{"formula": "trigonal MgCaSrH6", "sg": "P-3m1, trigonal", "case": "superlattice with 2/2 periodicity", "xc": "rSCAN", "hole mass (harmonic mean over directions) [m_e]": 0.480}
{"formula": "monoclinic ordered Zn0.5Cd0.5S0.5Se0.25Te0.25", "sg": "C2, monoclinic", "case": "superlattice with 1/1 periodicity", "xc": "PBEsol", "hole mass (harmonic mean over directions) [m_e]": 0.237, "median energy of the optical transitions [eV]": 4.885}
{"formula": "orthorhombic HgMgCd4Se4Te2", "sg": "Pmm2, orthorhombic", "case": "superlattice with 1/1 periodicity", "xc": "EV93", "hole mass (harmonic mean over directions) [m_e]": 0.354}
{"formula": "monoclinic B4SbAsP2", "sg": "Pm, monoclinic", "case": "superlattice with 2/2 periodicity", "xc": "HSE06", "hole mass (harmonic mean over directions) [m_e]": 0.323}